Computed values

* Cd2Zn2STe3 [Pm], constrained to the Hg2Zn2STe3 lattice: r²SCAN mean distance to the nearest neighbour 2.592 Å, mean distance from the Cd site to its 4 nearest neighbours 2.752 Å
* ZnInAlSeTe3 [P1]: PBEsol (remark: without LO-TO splitting) highest zone-center phonon frequency 330 cm⁻¹
* Cd2HgS2Se [Imm2]: HSE06 calculated band gap 1.21 eV
* In2Al3As4Sb [R3m]: HSE06 mean electron effective mass 0.08 electron masses
* InGa2Al3Sb6 [P3m1], +2% biaxial strain parallel to (11-20), zero out-of-plane strain: r2SCAN50 calculated band gap 2.53 eV
* D022 NbAl3 [I4/mmm], under biaxial strain of -2.4% in the (110) plane: HSE06 (remark: without LO-TO splitting) highest zone-center phonon frequency 409 cm⁻¹
* Tl2ZrCl4IBr [Cm], +4.5% biaxial strain in the (001) plane, other dimensions held: r²SCAN calculated band gap 2.89 eV
* CuAgAl2S2Se2 [P1]: r²SCAN mean electron effective mass 0.20 electron masses
* Mg2Zn2SSe3 [P3m1], [11-20] axis strained uniaxially by -1%: PBEsol calculated smallest direct gap 1.483 eV
* Sr2PdCuP2 [P-6m2]: PBEsol volume 20.8 Å³ per atom
* LiNbO3-type MgSiO3: SOGGA11-X calculated band gap 9.90 eV [lab value: MgSiO3 (enstatite, Pbca): band gap = 8.8 eV (300 K, normal-incidence specular reflectance)]
* Pd3Ge2 [P-3m1]: PBEsol bulk modulus 147 GPa
* SrMg2Sb2 [I4/mmm]: HSE06 calculated band gap 0.66 eV
* ZrIn3 [I4/mmm], +2.4% biaxial strain parallel to (001), zero out-of-plane strain: MS-PBEl density of states within about 0.2 eV of the Fermi level 0.399 states/eV per atom, mean Fermi velocity 5.954 10⁵ m/s, energy relative to the unstrained cell 16.16 meV/atom, mean in-plane stress, positive in tension 4.601 GPa
* NaInSe2 [P-3m1]: DSH calculated band gap 2.27 eV
* LiGaS2 [I-42d], on the lattice of LiAlS2: PBEsol (remark: without LO-TO splitting) highest zone-center phonon frequency 384 cm⁻¹